DFT results

[PBEsol] t-tellurium (0001) surface, film thickness 6.0 Å: ionization potential = 5.6 eV; vs measured: Te (P3121): ionisation energy = 4.9 eV (sum of gap and electron affinity)
[PBEsol] Ta2NbSi6, (001) film, about 13 Å thick ({0001} on the underlying hexagonal axes): DOS near EF (about ±0.2 eV) = 0.652 states/eV per atom
[PBE+D3(BJ)] Sn3GeSSe7 (Pm, No. 6), 2D sheet, number of layers: 1: cleavage energy Ecl = 0.4 J/m2
[LDA] C2Si (11-20) surface (P3m1, No. 156), film thickness 5.9 Å: EA = 5.0 eV
[LDA] CrSb2 (Pnnm), (010) surface, 10.1 Å film: electron work function = 4.7 eV
[PBEsol] r-boron nitride, 2D sheet, number of layers: 1: electron band mass = 0.88 mₑ
[HSE06@PBE] Sn3S2Se4 (C2/m, No. 12), 2D sheet, 2 monolayers: EA = 5.1 eV
[SevenNet-l3i5+D3(BJ) (machine-learned potential)] MoSTe (R3m, No. 160): formation energy from the elements = -0.6 eV/atom
[PBE] CoNiCu (100) surface (Imm2, No. 44), film thickness 6.1 Å: magnetic moment per atom = 0.8 μB/atom
[optB88-vdW] zirconium(III) nitride (P-3m1, No. 164), substitutional sulfur on the nitrogen site (S_N), 1 in every 18 substituted: DOS near EF (about ±0.4 eV) = 0.402 states/eV per atom
[PBE] HfZr2CN2 (Fmm2, No. 42): volume = 12 Å³ per atom
[PBE+D3] Ga4AsP3 (P-43m, No. 215): volume = 22 Å³ per atom
[r2SCAN] TiO2 (Fd-3m), Ga substituting for Ti, 1 in 8: lattice parameter along the a axis = 8.364 Å, average distance from the dopant site to its 4 nearest neighbors = 1.825 Å, ΔV/V (per-atom volumes) = 0.142 %
[EAM (force field)] dhcp aluminium (0001) surface (P63/mmc, No. 194), film thickness 11.8 Å: E_surf = 0.9 J/m2; vs measured: Al (Fm-3m): mean surface energy = 0.98 J/m² (solid-vapor surface)
[LDA] TaNbAsP (010) surface (Imm2, No. 44), film thickness 6.8 Å (remark: doubtful: it includes the strain energy of another functional's geometry): E_surf = 2.8 J/m2
[EAM (force field)] WMo3 (010) surface (Immm, No. 71), film thickness 8.9 Å: E_surf = 2.3 J/m2
[PET-OMat-S (machine-learned potential)] YScInN3 (Cm), S substituting for N (site 2 of 6), 1 in 12: energy of substitution = 0.8 eV
[PBE+D3] InAlTe3 (R-3, No. 148), substitutional tin on the aluminum site (Sn_Al), 1 in every 6 substituted: DOS near EF (about ±0.4 eV) = 0.155 states/eV per atom
[PBE] MgAgAs-type LuAuSn (110) surface, film thickness 4.6 Å: EA = 3.2 eV
[RPBE] Cd2Mg3ZnO6 (Cm, No. 8): excess enthalpy over a mechanical mixture of Cm CdZn2O3 and Cm CdMg2O3 = -3.698 meV/atom
[LDA] gadolinium(III) nitride (001) surface (Fm-3m, No. 225), film thickness 4.9 Å: electron work function = 2.6 eV
[PBEsol] Na2Au (I4/mcm, No. 140), neutral interstitial carbon (C_i), 24-atom simulation cell, Na-rich chemical potentials (remark: doubtful): defect formation enthalpy ΔHf = 3.4 eV
[r2SCAN] SnPbGe2Se4 (Pm, No. 6) (remark: doubtful: it includes the strain energy of another functional's geometry): formation energy from the elements = -0.4 eV/atom
[PBE+D3] hexagonal gallium monotelluride (P63/mmc, No. 194), 2D sheet, number of layers: 1: cleavage energy Ecl = 0.3 J/m2
[HSEsol] W3MoTe3Se5 (Pm): calculated band gap = 0.0 eV
[optB88-vdW] lautite (CuAsS) (Pnma, No. 62), neutral missing sulfur atom (v_S), 24-atom simulation cell: DOS near EF (about ±0.4 eV) = 0.083 states/eV per atom
[PBEsol] Hf2TiC3 (P-3m1), Mn substituting for Ti, 1 in 4: lattice parameter along the a axis = 3.187 Å, c lattice constant = 7.733 Å, average distance from the dopant site to its 6 nearest neighbors = 2.172 Å, ΔV/V (per-atom volumes) = -1.098 %
[PET-OMAD-S+D3(BJ) (machine-learned potential)] InAlS3 (R3c, No. 161), neutral missing aluminum atom (v_Al), 30 atoms per supercell, pure elements as reference: defect formation enthalpy ΔHf = 5.7 eV
[PET-OMat-S (machine-learned potential)] MnCoPd2 (Pmmm, No. 47): bulk modulus B0 = 130 GPa
[PBEsol] C5Si (P3m1, No. 156), +0.75% biaxial strain in the (0001) plane ({111} of the parent cubic lattice): lattice parameter along the a axis = 2.735 Å, c lattice constant = 6.743 Å
[PBE] L10-ordered MnGa (110) surface, film thickness 5.7 Å (remark: doubtful: it includes the strain energy of another functional's geometry): E_surf = 1.4 J/m2
[r2SCAN] Ca3SnSe4 (Pmmm), neutral Ca-on-Sn antisite, 32-atom cell, from the pure elements: defect formation enthalpy ΔHf = -3.9 eV